Calculated properties

* clean InP(001)-2×4 with mixed dimers, reaction PH2C(CH3)3(g) → PHC(CH3)3* + H* (dissociative adsorption; PHC(CH3)3 goes to the In atom and H to the P atom) at the two atoms of one dimer (bare In and bare P), 2.77 nm² cell: transition-state theory on ωB97M-V//r2SCAN+rVV10 (remark: r2SCAN+rVV10 missed its lab check on barriers) common logarithm of the rate constant in s⁻¹ for the adsorbed reactant to cross the barrier at 400 °C 2.7, common logarithm of the rate constant in s⁻¹ for the adsorbed reactant to cross the barrier at 550 °C 4.5, common logarithm of the rate constant in s⁻¹ for the adsorbed reactant to cross the barrier at 700 °C 5.8
* monoclinic HfO₂(001) film on an amorphous SiO₂ substrate, Hf atom (bonded to 7 O at 1.93 to 2.63 Å and 1 H at 1.96 Å; bonded to the added H; 1.3 Å into the monoclinic HfO2 from the interface) at interstitial H (charge -1; 1.2 Å into the monoclinic HfO2 from the interface) in a stack: HSE06 (remark: one small model of the interface) ground-state Hf partial charge from intrinsic atomic orbitals 1.46 e
* scandium monosilicide [Cmcm], Sc_Si-V_Si pair: r2SCAN + transition-state theory with r2SCAN vibrations (remark: this method missed its lab check on diffusion in compounds; uses lower magnetic states in which it wasn't relaxed) log10(D_defect,c / cm² s⁻¹) at 300 °C -18.6
* amorphous HfO₂ with 6.7 OH/nm², HfI4 adsorbed on a full inhibitor layer of bis(dimethylamino)dimethylsilane (bound by SiMe2(NMe2)2 + H* → SiC4H12N* + C2H7N; 1.7 per nm²), A = 1.19 nm², P = 10 Pa: transition-state theory on rev-vdW-DF2//r2SCAN+rVV10 (remark: not checked against measurements; one patch of a glass that a learned potential made; with estimated vibrations) log10(equilibrium coverage) of the molecularly adsorbed species at 250 °C, as a fraction of sites and with reactions neglected -10.1
* amorphous phase of ZrO2, reaction Zr-O + H2 → Zr-H + H-O of one molecule with one Zr-O bond, at one 2.13 Å bond picked as typical, with the attacked Zr bonded to 6 O, and the leaving O to 3 Zr at angles of 110° and 143° to the bond, in the product: r2SCAN+rVV10 (remark: a learned potential made the glass; other bonds change too; the attacked bond doesn't fully break) leaving-group distance d(Zr–O_lg) at the attacked Zr 2.30 angstrom, d(Zr–H) between the attacked atom and the attacking atom from the molecule 1.89 angstrom, H(attacking)–H(transferred) distance 2.74 angstrom, O(leaving)–H(transferred) distance 0.98 angstrom
* 4H-SiC [P63mc], interstitial C next to interstitial C, 4H polytype, charge +1, spin 1/2, about Cs symmetry, nucleus: Si with 4 C at 1.86 to 1.89 Å, 2.8 Å from the atom with the most spin: r2SCAN on HSE06 geometries local spin population from Voronoi analysis 0.020 electrons
* nickel disilicide [Fm3̄m], atomic site-swapping disorder, LRO parameter 0.74, ordered = 1, random = 0: LDA on PBEsol geometries DOS at EF 0.31 states/(eV atom), excess energy per atom over the defect-free crystal 0.130 eV/atom
* wurtzite gallium nitride, rhenium-on-gallium substitution, spin magnetic moments of 1 and 2 μB in charge states +3 and +2, respectively: HISS (remark: this method missed its lab check) ε(3+/2+) − Ev 0.62 eV, Ec − ε(3+/2+) 3.44 eV
* Ga₂InAu₂ [P6₃/mmc]: RPBE + Boltzmann transport (remark: the same calculation in r2SCAN missed its lab check) phonon-limited electrical resistivity along a at 295 K 15.4 micro-ohm cm, c-axis phonon-limited resistivity at 295 K 27.8 micro-ohm cm, direction-averaged phonon-limited resistivity at 295 K 18.1 micro-ohm cm
* HF(ads) on NiAl(110) with Al/Ni termination: optB88-vdW//rev-vdW-DF2 (remark: the same calculation in rev-vdW-DF2 missed its lab check on binding energies) harmonic free energy of adsorption at 10 Pa and 200 °C 0.69 eV, harmonic free energy of adsorption at 10 Pa and 300 °C 0.88 eV, harmonic free energy of adsorption at 10 Pa and 400 °C 1.06 eV
* CH₃NC adsorbate on Co(0001): optB88-vdW//rev-vdW-DF2 (remark: the same calculation in rev-vdW-DF2 missed its lab check) formation energy (gas-phase references: CH₄, NH₃, H₂) 2.32 eV
* gas-phase dissociative ionization e⁻ + BMe2(AsH3) → BMe(AsH3) + CH3⁺ + 2 e⁻: ωB97M-V//ωB97X-D3(BJ) (remark: not checked against measurements; a ground state's spin is unsure; the neutral has a lower form) Eth (thermochemical, 0 K) 13.27 eV
* copper [Fm3̄m], freestanding nanowire (growth direction [100], diameter 0.45 nm), 5-atom repeat unit, axial transport at 300 K: PBEsol on rescaled r2SCAN geometries (remark: not checked against measurements; very sensitive to the Fermi level) ballistic conductance 1.43 G₀, ballistic conductance per unit area 0.696 ×10¹⁵ S/m², ballistic conductance per area normalized to the bulk value 0.623, conductivity relative to bulk at the same constant relaxation time 0.349
* fluorinated α-Al2O3(1-102), with 8.2 terminal F and 8.2 bridging F per nm², surface F atom (bonded to Al; level with the surface's top heavy atom; one of 10 alike): HSE06 ΔSCF on r2SCAN+rVV10 geometries (remark: its lab check passed, but had no case like this; the surface is metastable, as it has a lower form) EB(F 1s) (E_vac = 0, calibrated to one experimental line) 692.79 eV
* zinc-blende Si₀.₅Ge₀.₅ [F4̄3m], pair made of a germanium monovacancy and a silicon monovacancy, an ordered alloy, charge -3, spin 1/2, about C1 symmetry, nucleus: Ge with 3 Si at 2.43 to 2.45 Å, 3.3 Å from the atom with the most spin: HSE06 (remark: sensitive to the k-mesh; rough, as it's sensitive to the k-mesh; the isotropic part lacks core polarization) ⁷³Ge principal hyperfine coupling constant of smallest magnitude -42.4 MHz, intermediate-magnitude principal value of the ⁷³Ge hyperfine tensor -43.2 MHz, largest-magnitude principal value of the ⁷³Ge hyperfine tensor -46.8 MHz
* Si(CH₃)₄ + HCOOH → Si(CH₃)₃(OCHO) + CH₄ (gas-phase protonolysis): PW6B95-D3(BJ)//ωB97X-D3(BJ) enthalpy change from reactants to products at 298 K -111.4 kJ mol⁻¹
* gas-phase dissociative ionization e⁻ + ZrMeF2 → ZrMeF + F⁺ + 2 e⁻: PBE0-D3(BJ)//ωB97X-D3(BJ) (remark: not checked against measurements; a ground state's spin is unsure) Eth (thermochemical, 0 K) 24.22 eV
* amorphous gallium-zinc oxide (1:2 Ga:Zn), Ga atom (bonded to 4 O; 2.59 Å from the defect) at an O vacancy (charge +2; the missing O was bonded to 1 Ga and 2 Zn; nearest metals Zn at 2.1 Å, Ga at 2.5 Å, Zn at 2.5 Å, Ga at 2.6 Å and Ga at 3.7 Å): r2SCAN (remark: such values missed their lab check; a learned potential made the glass) NQCC C_Q for Ga-71 -12.8 MHz, asymmetry parameter η of the electric field gradient tensor 0.85
* perovskite CaHfO3, (001) film at +2% biaxial strain, space group P21/m: r2SCAN+rVV10 (remark: not checked against measurements) fraction of O character at the top of the valence band 0.94, fraction of Hf character at the top of the valence band 0.05, Hf-projected weight of the conduction band edge 0.83, Ca-projected weight of the conduction band edge 0.10, O-projected weight of the conduction band edge 0.07
* monoclinic arsenic telluride, zirconium-on-arsenic substitution, 4i lattice site, nearest-neighbour shell of 6 Te atoms, mean separation 2.87 Å: HSE06 (remark: spin-orbit coupling matters here, and is left out; less sure for a partly filled d or f shell; a charge may not be stable; this method missed its lab check) ε(1+/3−) − Ev 0.68 eV, Ec − ε(1+/3−) 0.08 eV
* C guest atom in an interstitial hole of the asymmetric 70° (10 6̄ 4̄ 1)/(8 6̄ 2̄ 9̄) grain boundary of A3 (hcp) Ru, MLIP stability rank 19/94 (rank 1 most stable), solute coverage 0.99 atoms/nm²: RPBE (remark: not checked against measurements) impurity segregation energy from the most stable site in the ruthenium bulk (negative if the impurity is bound) -1.08 eV
* Si(110), with one H on each top Si atom, etch step Cl2(g) → Cl (on a further Si) + Cl (on the site's own Si and its neighbour H), with the surface's Si-H (the named bond) parted (the first reaction of Cl2 near the Si-H end group's bond of (*Si)(*SiH)2SiH), 1.25 nm² cell: rev-vdW-DF2//r2SCAN+rVV10 (remark: r2SCAN+rVV10 missed its lab check on barriers; a lower path may exist; another bond may react more easily) E_act (adsorbed reactants → TS) 0.23 eV, transition-state energy relative to the separated reactants 0.00 eV, reverse activation energy 0.50 eV
* TiCl3 adsorbed on Si-terminated C54-TiSi2(111): optB88-vdW//rev-vdW-DF2 (remark: the same calculation in rev-vdW-DF2 missed its lab check) surface binding energy of the adsorbate, Eb (negative if bound) -1.98 eV, formation energy relative to Ti(s), HCl(g) and H₂(g) -4.90 eV
* β-Si3N4(0001) with 6.0 Si-H and 6.0 NH per nm², band of the antisymmetric Si-N stretch of NH bonded to two Si (mixed with the bend of SiH bonded to three N; bend of NH bonded to two Si; 9 modes per cell), in-plane cell area of 1.5 nm²: PBEsol (remark: not checked against measurements; rough, from few k-points) absolute IR intensity A per cell (E ∥ surface, both directions summed) 2200 km/mol